Calculated properties

| formula | system | method | remark | In 3d BE shift vs. mean In BE of the defect-free film [eV] |
|---|---|---|---|---|
| InGaZnO<sub>4</sub> in the amorphous phase | In atom (with a share of the trapped electrons; neighbours O at 2.17, 2.20, 2.22 and 2.25 Å; nearest metal In at 2.84 Å; 2.03 Å from the defect) at an O vacancy (charge 0; the missing O was bonded to 2 In, 1 Ga and 1 Zn; nearest metals In at 2.0 Å, In at 2.1 Å, Ga at 2.4 Å, Zn at 2.4 Å and In at 3.2 Å) | LAK ΔSCF on r2SCAN geometries | not checked against measurements; a learned potential made the glass | -0.28 |
| In<sub>2</sub>O<sub>3</sub> in the amorphous phase | In atom (neighbours O at 2.08, 2.13, 2.17 and 2.24 Å; H at 1.89 Å; nearest metal In at 3.17 Å; 1.88 Å from the defect) at an O vacancy holding one H (charge +1; as H on metal; the missing O was bonded to 3 In; nearest metals In at 1.9 Å, In at 2.0 Å, In at 2.9 Å, In at 3.6 Å and In at 3.7 Å) | LAK ΔSCF on r2SCAN geometries | not checked against measurements; a learned potential made the glass; without the cell's charged background, about 0.2 eV higher per unit of positive charge | 0.54 |